With r2SCAN+rVV10, we obtain for diethylzinc on a clean silver (111) surface (associative (non-dissociative) adsorption at 0.87 nm⁻²) a deformation energy of the surface of 0.01 eV, a deformation energy of the adsorbate of 0.35 eV, an interaction energy of the deformed adsorbate and surface of -1.35 eV and a nonlocal dispersion term of the adsorption energy of -0.53 eV.
Calculations on pentakis(dimethylamino)tantalum on bare copper (100) (associative (non-dissociative) adsorption at 0.99 nm⁻²) with r2SCAN+rVV10 yield a deformation energy of the surface of 0.01 eV, a deformation energy of the adsorbate of 0.11 eV, an interaction energy of the deformed adsorbate and surface of -1.36 eV and a nonlocal dispersion term of the adsorption energy of -0.92 eV.
With r2SCAN+rVV10, we obtain for NO adsorbed on bare monoclinic HfO2(001) (coverage 0.95 per nm², intact) (remark: the surface is metastable, as it has a lower form; a bond of the surface opens) a deformation energy of the surface of 3.37 eV, a deformation energy of the adsorbate of 1.88 eV, an interaction energy of the deformed adsorbate and surface of -6.46 eV, a nonlocal dispersion term of the adsorption energy of -0.20 eV, a zero-point energy change on adsorption of 0.07 eV and a highest harmonic wavenumber of the adsorbate of 1238 cm-1.
Calculations on NO adsorbed on α-cristobalite SiO2(101) with 4.9 F per nm² (coverage 0.61 per nm², intact) with r2SCAN+rVV10 yield a deformation energy of the surface of 0.01 eV, a deformation energy of the adsorbate of 0.00 eV, an interaction energy of the deformed adsorbate and surface of -0.19 eV, a nonlocal dispersion term of the adsorption energy of -0.09 eV, a zero-point energy change on adsorption of 0.02 eV and a highest harmonic wavenumber of the adsorbate of 1964 cm-1.